[MACE-MPA-0+D3(BJ) (machine-learned potential)] AlLu2O6Sc [C2/m, No. 12] (remark: without LO-TO splitting): highest optical phonon frequency at Γ = 714 cm⁻¹